According to r²SCAN, a defect pair of a sulfur-on-oxygen substitution and a tungsten-on-hafnium substitution (S_O–W_Hf) in monoclinic HfO₂ [P2₁/c] (q = +2, 3-fold coordinated O site, host O–Hf bond lengths 2.04–2.14 Å) has a q_Bader(Hf) for one atom 3.3 Å from the defect center of 2.66 e, an O Bader charge averaged over 3 atoms located 3.4 Å from the center of the defect of -1.35 e, a q_Bader(Hf) for one atom 3.4 Å from the defect center of 2.57 e, an O Bader charge averaged over 2 atoms located 3.8 Å from the center of the defect of -1.29 e and a q_Bader(Hf) for one atom 4.3 Å from the defect center of 2.67 e.